Simulation summary

Q: What does vdW-DF-cx give for the (100) surface of Nb2W2Mo3 (C2/m) (14.9 Å film)?
A: The work function is 3.59 eV.

Q: What does hybrid DFT (HSE06) give for the (11-20) surface of YScCTe (P63mc) (5.5 Å film)?
A: The calculated band gap is 1.04 eV.

Q: What does hybrid DFT (HSE06) give for the point defect Ag_In in indium niobate (P2/c) (12.5% Ag) (remark: doubtful: the cells may differ in a second way, such as a distortion that only some of them made, so their differences needn't come from the stated change)?
A: The calculated widest gap near the Fermi level is 2.571 eV and the calculated gap between filled and empty levels is 1.931 eV.

Task: estimate the EV93 result for a free-standing 2D crystal of ZrSn4S10 (C2/m) (1 layer).
Answer: hole mass (harmonic mean over directions) 0.421 m_e

Task: estimate the optB88-vdW result for lithium manganate(V) (Pmn21) (remark: doubtful: it includes the strain energy of another functional's geometry).
Answer: formation energy -2.18 eV/atom

Task: estimate the DFT (r2SCAN) result for a (100) slab of LaAgSb2 (P4/nmm) (8.8 Å film) (remark: doubtful).
Answer: work function 3.85 eV

Q: What does TM give for the point defect Si_Al (site 2 of 3) in In2Ga2Al3N7 (R3m) (16.7% Si) (remark: doubtful)?
A: The net spin moment of the cell is 0.388 μB and the largest spin moment on one atom is 0.072 μB.

Task: estimate the TM result for a free-standing 2D crystal of TaGaOCl4 (C2) (2 layers).
Answer: calculated band gap 1.90 eV

Task: estimate the PET-OMat-S (machine-learned potential) result for Pb4SnS4Se (Cm) (remark: without LO-TO splitting).
Answer: highest zone-center phonon 206 cm-1

Task: estimate the DFT-LDA result for Bi substituting for Sb (3-fold site) in YSb4Te7 (P-3m1) (1 in 12) (remark: doubtful: it includes the strain energy of another functional's geometry).
Answer: substitution energy -0.20 eV

Q: What does hybrid DFT (HSE06) give for Co2Si3 (P-3m1)?
A: The calculated band gap is 0.00 eV.

Q: What does mBEEF give for the neutral point defect Ti_Al in Ti3Fe2Al (P4/mmm) (24-atom cell, from the pure elements) (remark: doubtful: it includes the strain energy of another functional's geometry)?
A: The formation energy is 0.52 eV.

Task: estimate the MACE-MPA-0 (machine-learned potential) result for the neutral point defect V_S in lutetium oxysulfide (P-3m1) (30-atom cell, from the pure elements).
Answer: formation energy 3.62 eV

Task: estimate the hybrid DFT (HSE06) result for MgZn5Te6 (P3m1).
Answer: calculated widest gap near the Fermi level 2.257 eV and calculated gap between filled and empty levels 2.257 eV

Q: What does HSE03 give for NbMo5 (C2/m)?
A: The calculated band gap is 0.00 eV.

Task: estimate the vdW-DF3-opt1 result for CdHg2SeTe2 (Imm2) (remark: doubtful: it includes the strain energy of another functional's geometry).
Answer: formation energy -0.20 eV/atom

Task: estimate the MACE-MPA-0 (machine-learned potential) result for CdHgMgO3 (Cc).
Answer: transverse speed of sound in a polycrystal 1.903 km/s and elastic Debye temperature 255.6 K

Q: What does SevenNet-l3i5 (machine-learned potential) give for the point defect Si_Ga (10-fold site) in ScFeGa3 (Pm-3m) (1 in 18)?
A: The substitution energy is -0.33 eV.

Q: What does DFT (PBEsol) give for LiCu2TaSe2S2 (P2)?
A: The density is 4.812 g/cm³, the mean distance to the nearest neighbour is 2.355 Å, the lattice constant a is 5.518 Å, the lattice constant b is 5.519 Å, the lattice constant c is 6.090 Å and the β of the conventional cell is 92.59 °.

Q: What does DFT (r2SCAN) give for the (110) surface of VRuIrGa (F-43m) (8.5 Å film)?
A: The mean distance to the nearest neighbour is 2.498 Å, the distance between the film's outermost nuclei is 6.991 Å and the shortest distance between two atoms is 2.377 Å.

Task: estimate the r2SCAN+D3(BJ) result for a free-standing 2D crystal of NbNi2Te2Se (P21/m) (1 layer).
Answer: formation energy -0.38 eV/atom

Task: estimate the DFT (r2SCAN) result for the point defect Hf_Ti (3-fold site) in Ti4AlC3 (P63/mmc) (12.5% Hf).
Answer: density of states within about 0.4 eV of the Fermi level 0.257 states/eV per atom

Q: What does r2SCAN+D3(BJ) give for the point defect Sn_Ga in CsGaH4 (Pnma) (25% Sn) (remark: doubtful)?
A: The calculated widest gap near the Fermi level is 0.988 eV.

Q: What does DFT (PBEsol) give for Np4S3O (Pm-3m)?
A: The magnetic moment is 1.84 μB/atom.

Q: What does DFT (r2SCAN) give for a (100) slab of Ba2Cu3Se2O2 (I4/mmm) (4.0 Å film)?
A: The surface energy is 0.69 J/m2.

Task: estimate the PBEsol+DMFT result for tetragonal SrCuO2.
Answer: largest lasting moment of a d shell in the paramagnet 0.163 μB and largest instantaneous moment of a d shell 0.748 μB

Q: What does DFT (r2SCAN) give for a (100) slab of MnCoGa (I4mm) (4.4 Å film)?
A: The magnetic moment is 1.80 μB/atom.

Q: What does hybrid DFT (HSE06) give for ScAgSe2 (P212121)?
A: The formation energy is -1.28 eV/atom.

Q: What does WC give for a free-standing 2D crystal of TiSn2S6?
A: The calculated widest gap near the Fermi level is 0.474 eV and the calculated gap between filled and empty levels is 0.474 eV.

Q: What does HISS give for a (100) slab of InAl2P2As (I-4m2) (8.0 Å film)?
A: The electron affinity is 3.96 eV.

Q: What does PET-OMat-S (machine-learned potential) give for Ce2Mn3FeGe4 (C222)?
A: The volume is 17.2 Å³/atom.

Q: What does DFT (PBEsol) give for the point defect Sn_In (site 2 of 4) in In4N3P (P3m1) (1 in 16)?
A: The substitution energy is 0.57 eV.